Simulation summary

Within LAK ΔSCF on r2SCAN geometries, an O atom (neighbours In at 2.12 Å (which has 4 O), Ga at 2.12 Å (6 O), In at 2.13 Å (6 O), In at 2.42 Å (6 O); 2.21 Å from the defect) at an O vacancy (charge +2; the missing O was bonded to 3 In and 1 Ga; nearest metals In at 2.1 Å, Ga at 2.3 Å, In at 2.5 Å, In at 3.0 Å and Ga at 3.3 Å) in InGaZnO4 (amorphous) (remark: not checked against measurements; a learned potential made the glass; includes a lasting rearrangement of the glass; without the cell's charged background, about 0.2 eV higher per unit of positive charge) is found to have an O 1s core-level shift (CLS) from the mean O binding energy in the pristine film of 0.07 eV.